Calculated properties

optB88-vdW gives Sc₂Y₂Ge₂N (space group I4/mmm) an electronic DOS in a window of about ±0.2 eV centered on the Fermi energy of 0.816 states/eV per atom.

PBEsol gives AgCa₄GeN₂ (space group Amm2) an electronic DOS in a window of about ±0.2 eV centered on the Fermi energy of 0.208 states/eV per atom.

LDA predicts that PbZnCu₂Se₄ (space group I-42m) has an electronic DOS in a window of about ±0.2 eV centered on the Fermi energy of 0.306 states/eV per atom.

WC gives BaZnIn (space group C2/m) an electronic DOS in a window of about ±0.2 eV centered on the Fermi energy of 0.782 states/eV per atom.